DFT results

- gas-phase reaction GeF(OH)3 → GeF(OH)2 + OH: ωB97M-V//PBE0-D3(BJ) (remark: not checked against measurements) bond dissociation enthalpy at 298 K 429.1 kJ/mol, Gibbs energy of reaction at 298 K and 1 bar 385 kJ/mol, Gibbs energy of reaction at 500 K and 1 bar 354 kJ/mol, Gibbs energy of reaction at 700 K and 1 bar 324 kJ/mol
- elementary step SiI₂N(CH₃)₂* → SiIN(CH₃)₂* + I* on Si-terminated MoSi₂(101̄1) (hexagonal phase): harmonic transition-state theory on rev-vdW-DF2 (remark: this method missed its lab check on barriers; the surface itself rearranges) log10 of the backward rate constant in s⁻¹ (300 °C, per site at unit coverages) 4.3
- CHC adsorbed on Ru(0001): rev-vdW-DF2 (remark: this method missed its lab check) formation energy (against CH4(g) and H2(g)) 1.84 eV
- clean β-Si₃N₄(0001) slab, Cl atom (bonded to Si of the surface) of the adsorbed product of the step HfCl4 → HfCl3* + Cl*, surface concentration Γ = 0.67 nm⁻²: HSE06 ΔSCF on r²SCAN+rVV10 geometries (remark: its lab check passed, but had no case like this; the surface is metastable, as it has a lower form; the product may have lower forms) core-level Cl 2p3/2 binding energy (from the vacuum level of the adsorbate-free surface, calibrated to one measured line) 204.26 eV
- 2H-WSe2 in P63/mmc, N on Se's site next to a vacancy of Se, 2H polytype, at the measured lattice, charge +1, atom: Se with 3 W at 2.50 to 2.55 Å, 3.2 Å from the defect: HSE06 ΔSCF on r²SCAN geometries (remark: such values missed their lab check, which had only other elements) core-level Se 3d binding-energy shift (relative to the perfect crystal) 0.51 eV
- non-crystalline Ga-Zn oxide of metal composition Ga:Zn = 1:1, Zn atom (with a share of the trapped electrons; neighbours O at 1.99, 2.02 and 2.29 Å; nearest metal Ga at 2.51 Å; 1.57 Å from the defect) at an O vacancy (charge 0; the missing O was bonded to 2 Ga and 1 Zn; nearest metals Zn at 1.6 Å, Ga at 1.6 Å, Ga at 2.7 Å, Zn at 3.7 Å and Ga at 3.7 Å): r2SCAN (remark: not checked against measurements; a learned potential made the glass; with the core hole its sign may differ) initial-state Zn 1s binding-energy shift (relative to its element's mean in the defect-free film) 0.51 eV, initial-state Zn 1s binding-energy shift (relative to the same atom without the defect) 0.70 eV
- P42/nmc-phase Hf₀.₅Zr₀.₅O₂ whose cation sites are 9.38% Pb and whose O sites are 4.69% vacant, the vacancies compensating the dopant, fully relaxed Zr₁₅Hf₁₄Pb₃O₆₁ supercell, one special quasi-random structure: r²SCAN+rVV10 (remark: the tetragonal cell is distorted, and is tetragonal only on average) effective coordination number of O 3.3, mean bond length of O 2.144 Å
- gaseous B2Br4, name: diboron tetrabromide: r²SCAN-D4//ωB97X-D3(BJ) (remark: this method's mean absolute error is over its lab check's limit) vertical ionization energy 9.46 eV
- detachment of CH₂CHCH₂ from surface-bound Ir(CH₂CHCH₂), with both CH₂CHCH₂ and Ir staying adsorbed, on Ir(111): rev-vdW-DF2 (remark: this method puts whole depositions too far uphill) reaction energy (each species adsorbed separately) 0.55 eV
- the reaction MoOF4* + Al* → MoOF3* + AlF* on Mo(110): optB88-vdW//rev-vdW-DF2 (remark: the same calculation in rev-vdW-DF2 missed its lab check) activation barrier from the separately adsorbed reactants 0.19 eV
- gas-phase formation of Al(CH₃)₂Cl and SiH₃Cl from AlH(CH₃)₂ and SiH₂Cl₂ via ligand exchange: r²SCAN-D4//ωB97X-D3(BJ) (remark: not checked against measurements) activation enthalpy at 298 K (from separated reactants, singlet path) -19.5 kJ/mol
- SiClI₂* dissociation into SiI₂* and Cl* on the Si-terminated C49-TiSi₂(021) surface (a < c < b): rev-vdW-DF2 (remark: the barrier may be far too high, as the path may not begin at the reactant's lowest pose) Cl-Si distance in the transition state (breaking bond) 2.24 Å, magnitude of the transition state's imaginary frequency (rigid slab) 21 cm-1, net Bader charge on the adsorbate in the transition state -0.43 e, zero-point correction to the forward barrier 0.00 eV
- oxidation of the Ga–P bond in the GaP cluster model Ga(OH)₂(H₂O)-PH₂ by Cl₂ in aqueous solution, 3 more waters included explicitly, 1 mol dm⁻³ etchant, oxidation proceeds stepwise: ωB97M-V/SMD//B3LYP-D4 (remark: this method missed its lab check; the change with temperature is unreliable; rough, as its top isn't a saddle; the metal has fewer neighbors than in many solids, so may react far more easily than its film; the metal may hold too few waters; ωB97M-V's barriers on metals are below measured ones) Gibbs energy barrier at 80 °C (largest rise from the reactants or any minimum reached first) 17.4 kJ/mol, log10 of the Eyring rate per bond in s⁻¹ (80 °C, 1 mol/L of etchant) 10.3
- unsupported 3-cation-layer Hf₀.₅Zr₀.₅O₂ (110) slab cleaved from the monoclinic P21/c phase, Hf and Zr alternating from plane to plane, clean and uncapped: LDA on r²SCAN+rVV10 geometries (remark: not checked against measurements; it may have no barrier to the lower form; only metastable) surface energy (mean of both faces) 2.03 J/m², energy relative to the bulk monoclinic (P21/c) phase 1614.5 meV per cation, magnitude of the difference between its faces' vacuum levels 0.03 eV
- clean Rh(111) surface, C atom (bonded to 3 C and Ru; C-C 1.43 to 1.49 Å, C-Ru 2.21 Å) of intact adsorbed Ru(EtCp)2, surface concentration Γ = 1.01 nm⁻²: r²SCAN+rVV10 (remark: partly dissociated, with a bond stretched by over 18%) height above the adsorbate-free surface's top heavy atom 3.3 Å
- amorphous oxide with a metal composition of In:Ga:Zn = 10:1:1, O atom (bonded to 4 In; to 3 In without the defect; 3.88 Å from the defect) at an O vacancy (charge +2; the missing O was bonded to 4 In; nearest metals In at 2.3 Å, In at 2.4 Å, In at 2.4 Å, In at 2.8 Å and In at 3.4 Å): HSE06 on r²SCAN geometries (remark: such values missed their lab check; a learned potential made the glass) quadrupole coupling C_Q of ¹⁷O 3.37 MHz
- gaseous GeF2I2⁻, doublet, anion of: difluorodiiodogermane: ωB97X-D3(BJ) Hirshfeld charge on the Ge atom 0.26 e, Hirshfeld charge on each F atom -0.29 e, Hirshfeld charge on each I atom -0.33 e, Hirshfeld spin population on the Ge atom 0.32, Hirshfeld spin population on each F atom 0.03, Hirshfeld spin population on each I atom 0.31
- an extra Pd atom in amorphous W2N, relaxed from the largest voids, mean over sites: RPBE on r²SCAN geometries (remark: the same calculation in r2SCAN missed its lab check; a learned potential made the glass; single hops understate the barrier to diffusion) barrier of the easiest single hop 1.66 eV, solution energy at the easiest hop's saddle (against bulk Pd) 2.11 eV
- MnP-type NiSi(010)–O–MnP-type NiSi(010) junction with 3.5 O atoms per nm², stacking from bottom to top, close-packed rows parallel: r2SCAN (remark: an idealized interface; a lower structure may exist) net Bader charge per area of the O -6.0 e/nm²
- isolated system of one neutral strontium atom and one neutral platinum atom, lowest electronic state found, relative to the separated-atom limit: scalar-relativistic ωB97M-V (remark: not checked against measurements; lacks spin-orbit coupling, which matters here) interaction energy (1.8 Å apart) 2.818 eV, interaction energy (2 Å apart) -0.984 eV, interaction energy (2.2 Å apart) -2.430 eV
- CH₃CH(CH₃)NCCH₃ adspecies on the Al termination of CuAl₂(001) (theta phase): optB88-vdW//rev-vdW-DF2 (remark: the same calculation in rev-vdW-DF2 missed its lab check) formation energy (against CH4(g), NH3(g) and H2(g)) 3.06 eV
- hydroxylated α-Al2O3(0001), with 15.3 bridging OH per nm², Ti atom (bonded to 4 Br, and to 3 O of the surface) of intact adsorbed TiBr4, coverage 0.73 per nm²: PBEsol ΔSCF on r²SCAN+rVV10 geometries (remark: its lab check passed, but had no case like this; its calibration, in a metal, may not carry over; less sure, as electrons probably drifted into a level that the hole pulls down; less sure for a transition metal in a compound) core-level Ti 2p3/2 binding energy (from the vacuum level of the adsorbate-free surface, calibrated to one measured line) 461.45 eV
- aqueous complexation of [MoO₂(OH)₂(H₂O)] by H₃PO₄ to produce [MoO₂(H₂PO₄)(OH)(H₂O)₂], ligand, in any protonation state: phosphate: LC-ωPBE-D3(BJ)/SMD//B3LYP-D4 with no outer waters (remark: not checked against measurements, and ωB97M-V/SMD's mean absolute error on binding constants is 8.1 log units) log10 of the equilibrium constant at 25 °C 1.6
- 4H-silicon carbide, substitutional Co impurity at the Si site, 4H polytype, charge -1, spin 2, on the hexagonal site of Si, about Cs symmetry, nucleus: Si with 4 C at 1.84 to 1.90 Å, 3.08 Å from the atom with the most spin: r²SCAN on HSE06 geometries (remark: the ground state is unsure; the isotropic part lacks core polarization) isotropic ²⁹Si hyperfine coupling a -3.14 MHz, axial ²⁹Si hyperfine coupling b (A∥ = a + 2b) -0.77 MHz
- silicon, substitutional Nb dopant, global-minimum configuration found for each charge state: r2SCAN lowest principal value of the elastic dipole (positive if it expands the crystal) (charge +1, Fermi level at the valence band top) -10.3 eV, middle principal value of the elastic dipole (positive if it expands the crystal) (charge +1, Fermi level at the valence band top) 5.9 eV, highest principal value of the elastic dipole (positive if it expands the crystal) (charge +1, Fermi level at the valence band top) 5.9 eV
- Cl at the Mo/SiO₂ coincidence phase boundary, (110) plane of Mo against the O-terminated (0001) plane of α-quartz SiO₂, Γ = 1/1.19 atoms/nm², 17:6 interface supercell, twisted by 4.7°, SiO₂ lattice strained -0.9% and -4.3%: r2SCAN (remark: this method missed its lab check; an idealized interface, with no sites tried inside the SiO2; the partner has distorted; the conductor would break within itself first; the fracture surfaces are metastable; the bare oxygen-rich face may have a lower form) Rice-Wang change in the work of separation per solute atom (negative if embrittling) (solute on the Mo fracture surface) -2.16 eV, change in the work of separation per area (solute on the Mo fracture surface) -0.29 J/m²
- the gas-phase dissociative ionization e⁻ + TiCp2Me2 → TiCpMe2⁺ + Cp + 2 e⁻: PBE0-D3(BJ)//ωB97X-D3(BJ) (remark: not checked against measurements) thermochemical threshold energy at 0 K 9.71 eV
- isolated system of one neutral chromium atom and one neutral tin atom, lowest-lying state found, central collision (b = 0), energy in the centre-of-mass frame: scalar-relativistic MP2 (remark: not checked against measurements) distance of closest approach (at 1000 eV) 0.610 Å, distance of closest approach (at 3000 eV) 0.4302 Å
- isolated system of one neutral phosphorus atom and one neutral cobalt atom, lowest electronic state found, relative to the separated-atom limit: scalar-relativistic PBE0 (remark: not checked against measurements) interaction energy (0.2 Å apart) 7733.9 eV, interaction energy (0.25 Å apart) 4899.3 eV, interaction energy (0.3 Å apart) 3197.5 eV, interaction energy (0.35 Å apart) 2169.8 eV, interaction energy (0.4 Å apart) 1512.2 eV, interaction energy (0.45 Å apart) 1082.5 eV
- O vacancy in the near-interface region of amorphous Al₂O₃ on (001)-oriented bixbyite In₂O₃, 2.4 Å into the bixbyite In2O3 from interface 1, total charge 0, reaction: the O vacancy + H2 → 2 H on its cations: r²SCAN+rVV10 (remark: one path at one site in one model; the products have a lower arrangement; not checked against measurements) reverse barrier 1.30 eV, reaction energy (final less initial state) -0.89 eV
- antipolar orthorhombic (Pbca) ZrO2 with Ce on 6.25% of the cation sites, stress-free, one quasi-random Zr30Ce2O64 cell: LDA (remark: not checked against measurements) energy relative to the polar Pca21 phase -9.1 meV per formula unit
- tetragonal (P42/nmc) ZrO2 with Bi on 18.8% of the cation sites and compensating vacancies on 4.69% of the O sites, stress-free, one quasi-random Zr26Bi6O61 cell: r²SCAN+rVV10 (remark: this method missed its lab check; the cell is held, and may deform if free) mean static permittivity (at fixed strain) 41.9, lowest principal static permittivity (at fixed strain) 32.2, middle principal static permittivity (at fixed strain) 39.0, highest principal static permittivity (at fixed strain) 54.6